Simulation summary

W5S6Se4 (Cm), sheet, 1 layer by PET-OMAD-S+D3(BJ) (machine-learned potential) => cleavage energy 0.88 J m-2
rhombohedral BiSbSeTe$_2$ (#160), 2D sheet, 2-layer slab by PET-MAD-S 1.6+D3(BJ) (machine-learned potential) => cleavage energy 0.35 J m-2
β-MgCl2 (P-3m1), sheet, 1 layer by rev-vdW-DF2 => cleavage energy 0.20 J m-2
monoclinic SnSSe (#8), 2D sheet, 2-layer slab by PBE+D3(BJ) => cleavage energy 0.35 J m-2
monoclinic SbBr$_3$ (#12), 2D sheet, 4-layer slab by PBE+D3(BJ) => cleavage energy 0.18 J m-2
trigonal PtS$_2$ (#164), 2D sheet, 4-layer slab by PET-MAD-S 1.6+D3(BJ) (machine-learned potential) => cleavage energy 0.51 J m-2
monoclinic MoSeS (#12), 2D sheet, 2-layer slab by DFT (LDA) => cleavage energy 0.30 J m-2
monoclinic ZrHf$_2$S$_2$Se$_4$ (#8), 2D sheet, 1-layer by r2SCAN+D3(BJ) => cleavage energy 0.33 J m-2
WMoS2Se2 (Pm), sheet, 3 layers by PBE+D3(BJ) => cleavage energy 0.66 J m-2
2H-TaS$_2$ (#194), 2D sheet, 1-layer by r2SCAN+D3(BJ)-ATM => cleavage energy 0.32 J m-2
TlGa3Ge4Te4 (Cm), sheet, 1 layer by PBE+D3(BJ) => cleavage energy 0.37 J m-2
monoclinic Sn$_2$Pb$_2$S$_3$Se$_3$ (#12), 2D sheet, 1-layer by PBE+D3(BJ) => cleavage energy 0.42 J m-2
orthorhombic Sn$_2$S$_3$Se (#26), 2D sheet, 1-layer by PET-OMat-S+D3(BJ) (machine-learned potential) => cleavage energy 0.33 J m-2
rhombohedral GeSb$_2$Se$_2$Te$_2$ (#160), 2D sheet, 1-layer by rVV10 => cleavage energy 0.49 J m-2
TaMoS4 (C2/m), sheet, 2 layers by r2SCAN+D3(BJ) => cleavage energy 0.49 J m-2
monoclinic W$_2$SSe$_3$ (#11), 2D sheet, 1-layer by MACE-MPA-0+D3(BJ) (machine-learned potential) => cleavage energy 0.49 J m-2
rhombohedral In$_2$SeS (#160), 2D sheet, 2-layer slab by PET-MAD-S 1.6+D3(BJ) (machine-learned potential) => cleavage energy 0.30 J m-2
trigonal Pt$_2$HfS$_6$ (#162), 2D sheet, 1-layer by r2SCAN+D3(BJ) => cleavage energy 0.32 J m-2
2H-WS$_2$, 2D sheet, 4-layer slab by DFT (LDA) => cleavage energy 0.20 J m-2
6R-PbI2 (R-3m), sheet, 2 layers by revPBE+D3(BJ) => cleavage energy 0.29 J m-2
BiSbTe3 (R3m), sheet, 2 layers by CHGNet 0.3.0+D3(BJ) (machine-learned potential) => cleavage energy 0.38 J m-2
Mo2SSe3 (P2/m), sheet, 1 layer by PET-OMat-S+D3(BJ) (machine-learned potential) => cleavage energy 0.54 J m-2
Sb2SeTe2 (R3m), sheet, 3 layers by PBE+D3(BJ) => cleavage energy 0.54 J m-2
trigonal BAs (#156), 2D sheet, 2-layer slab by rev-vdW-DF2 => cleavage energy 0.33 J m-2